DFT results

At the the study of adsorption in HSE06+D4 (starting from r2SCAN+rVV10's structures) level, the rhombohedral Ge2SeTe (10-14) surface (R-3m) shows an adsorption energy of S by HSE06+D4 of 0.38 eV. According to r2SCAN+rVV10, sulvanite-type copper vanadium telluride has a static permittivity that screens a point charge of 11.4. According to r²SCAN, trigonal GaLaO6Te (P-31c) has a density of 5.96 g/cm³ and a cohesive energy of 5.14 eV/atom. According to r2SCAN+rVV10, HfZr2C3 (P-3m1) has a net moment of 0.0 μB per atom. At the a hydrogen-like model (on r2SCAN+rVV10's band mass) level, In on Cd's site in Cd7ZnTe8 (F-43m) (remark: a hydrogen-like estimate) shows a defect's donor level, below the conduction-band bottom of 0.01 eV and a defect's deepest level, from the nearer band edge of 0.01 eV. According to r2SCAN+rVV10, trigonal S4Te2Zr3 (P3m1) has an energy of formation of -1.5 eV per atom. According to r²SCAN, hexagonal Hf3N4Sr (P63/mmc) (partner: Al(111)) has a work of adhesion to Al(111) by r2SCAN of 1.21 J/m², a wetting ratio with Al(111) by r2SCAN of 0.64 and an energy of the interface with Al(111) by r2SCAN of 0.83 J/m². At the r²SCAN level, monoclinic Au2PtSc8 (C2/m) (remark: the magnetic order is undecided) shows a largest atomic moment of 0.24 μB, a magnetisation of 0.00 T, a size of the spin polarisation at Fermi level of 0.00 % and a lead of parallel spins over the best other order of -2 meV per magnetic atom. At the r2SCAN+rVV10 level, monoclinic O9Sc2Ti3 (C2/m) shows a computed band gap of 1.9 eV. According to r²SCAN, triclinic Fe3Ga2Tc4 (P-1) has an energy of the cheapest swap of two unlike atoms of -0.06 eV. According to r²SCAN, tetragonal GeIn4S3 (I4/mmm) has a surface energy of the lowest termination of the easiest face of 0.29 J/m² and a work function of the lowest termination of the easiest face of 4.00 eV. According to HSE06, rhombohedral Ca3LiO6Os (R-3c) has a computed least direct gap of 2.71 eV and a computed band gap with spin-orbit coupling of 2.43 eV.